Computed values

formula & space group & system & theory & remark & magnetic moment per atom [μ_B/atom] \\
\hline
Lu12Ni6In & Im-3 & - & DFT (PBE) & - & 0.0 \\
O8Ti2VW & Pmmm, #47 & [100] axis strained uniaxially by -1% & PW91 & - & 0.2 \\
α-chromic oxide & - & -2% biaxial strain parallel to (10-10) & r2SCAN+rVV10 & - & 0.0 \\
CeLaTe6 & - & two-dimensional structure, -1% in-plane biaxial strain & r2SCAN meta-GGA & doubtful & 0.1 \\
Rb2MnI6O18 & R-3 & - & r2SCAN meta-GGA & - & 0.1 \\
CdMnO2 & R-3m, #166 & - & LAK & not the ground state & 1.2 \\
FeNbZn2 & P4/mmm, #123 & - & PW91 & - & 0.6 \\
BaFe2O6Sn & P4/mmm, #123 & P = 1.5 GPa & DFT (PBEsol) & - & 0.7 \\